DFT results

dimagnesium iron hexahydride [Fm-3m, cubic]; optPBE-vdW; median energy of the optical transitions 6.849 eV